DFT results

## Rb2UTaO6 (space group Fm-3m)
r²SCAN+U results
mean Bader basin volume V_Bader of Rb: 20.4 Å³
mean Bader basin volume V_Bader of U: 15.2 Å³
mean Bader basin volume V_Bader of Ta: 9.2 Å³
mean Bader basin volume V_Bader of O: 13.6 Å³

## Co3OF5 (space group Amm2)
r²SCAN+U results
effective hole mass parallel to a: 12 m0
effective hole mass parallel to b: 15 m0
mh* (∥ c): 16 m0

## Br6K2S (space group Fm-3m, cubic)
r²SCAN+rVV10 results
S–Br nearest-neighbor distance: 2.49 Å
K–Br nearest-neighbor distance: 3.60 Å

## CaGa3LaO7 (space group Cmm2, orthorhombic)
r²SCAN+SOC results
energy separation of the spin-split valence bands: 0.00 meV
conduction-band spin splitting: 0.00 meV

## In3La2Pd4 (space group Cmce, orthorhombic)
DFT (r2SCAN) results
mean net atomic charge of La from Bader analysis: 1.49 e
mean net atomic charge of Pd from Bader analysis: -0.87 e
mean net atomic charge of In from Bader analysis: 0.18 e

## F5SnV (space group Immm, orthorhombic)
r²SCAN+U shifted to the HSE06 gap results
direct optical absorption onset E_onset at 1 μm⁻¹: 4.73 eV
computed offset of the absorption onset above the band gap: 1.32 eV
direct optical absorption onset E_onset at 10 μm⁻¹: 5.80 eV
direct absorption coefficient at 589 nm: 0.00 per μm
photovoltaic efficiency limit of a 0.5 μm film from direct optical transitions: 0.2 %

## Ba3Sb2 (space group R-3c, rhombohedral)
r²SCAN+rVV10 results
energy separation between the two highest valence bands: 0.00 eV

## Pt6RhSc (space group P4/mmm, tetragonal)
DFT (r2SCAN) results
G-modulus: 92.0 GPa
Young's modulus of elasticity: 244 GPa
Poisson's ratio: 0.33
mass per unit volume: 17.7 g cm⁻³
K: 236 GPa
universal anisotropy factor AU: 0.33